Simulation summary

P on the S site (5-fold site) in Cu1 S1 (Cmcm) (doped with 5.56% phosphorus) was studied in PBE, where its N(E) within ~0.4 eV of EF equals 0.392 states/eV per atom.
Within r2SCAN, the ordered Ge0.5Si0.5O2 (100) surface (Cmmm) (film 15.3 angstroms in thickness) is found to have a VBM depth below vacuum of 8.33 eV.
Within LDA, Sc on the Zr site in Ca1 O3 Zr1 (P3m1) (+2% biaxial strain in the (0001) plane (indexed on the ordered cell), 1 in 6) is found to have a ΔE_sub of 2.48 eV.
Al on the Si site (site 2 of 2) in ordered Ge0.5Si2.5N4 (I-4) (on 1 of 20 sublattice sites) was studied in MACE-MPA-0 (machine-learned potential), where its ΔE_sub equals 0.19 eV.
A neutral Se monovacancy in a sheet of ordered GaSe0.5S0.5 (48 atoms/cell) was studied in AM05, where its VBM depth below vacuum equals 5.38 eV.
Within PBEsol, the neutral C interstitial in B4 Co1 Fe3 (Amm2) (24 atoms/cell) is found to have a N(E) within ~0.4 eV of EF of 0.636 states/eV per atom, a near-EF spin polarization of -20.21 %, a net spin magnetization integrated over the cell of 4.598 Bohr magnetons and a largest local spin magnetic moment μ_spin of 0.810 Bohr magnetons.
Within r2SCAN, a neutral O monovacancy in Ni1 O1 (P4_2/mmc) (O-rich limit, 32-atom supercell) is found to have an E_f of 3.98 eV.
Within PBE, Pb substituting for In in InGaN2 (P-4m2) (under -0.5% of biaxial strain in the (001) plane (on the ordered crystal's own axes), 1 in 8) (remark: doubtful: it includes the strain energy of another functional's geometry) is found to have a ΔE_sub of 2.10 eV.
the ordered Ga0.5Al0.5Sb (11-20) surface (R3m) (film 4.3 angstroms in thickness) was studied in PBE+D3, where its VBM depth below vacuum equals 4.96 eV.
Within r2SCAN0, a free-standing 2D crystal of CdCl2-type NiCl2 (2L) is found to have a magnetic moment of 0.67 μB/atom.
the Ga1 In1 S1 Te1 (100) surface (Pmn2_1) (film 4.1 angstroms in thickness) was studied in PBEsol, where its VBM depth below vacuum equals 5.37 eV.
Bi1 S1 Sb1 Te2 (Cm) was studied in r2SCAN, where its average electron effective mass equals 0.17 m_0.
Within PBEsol, the (100) surface of Mn2Sb (P4/nmm) (7.7 Å film) (remark: not the ground state) is found to have a N(E) within ~0.2 eV of EF of 0.883 states/eV per atom, a near-EF spin polarization of -10.88 % and a largest local spin magnetic moment μ_spin of 3.335 Bohr magnetons.
Within PBEsol, the Ir1 Mo1 (11-20) surface (P-6m2) (film 5.5 angstroms in thickness) is found to have a N(E) within ~0.2 eV of EF of 1.136 states/eV per atom.
the Mg1 S1 Se1 Zn1 (11-20) surface (P3m1) (film 10.0 angstroms in thickness) was studied in WC, where its VBM depth below vacuum equals 6.04 eV.
Within r2SCAN, Ge substituting for Al in delafossite CuAlO2 (R-3m) (under +0.8% of biaxial strain in the (0001) plane, 1 in 7) is found to have a calculated largest gap near EF of 1.614 eV and a calculated ε(lowest unoccupied) − ε(highest occupied) of 0.000 eV.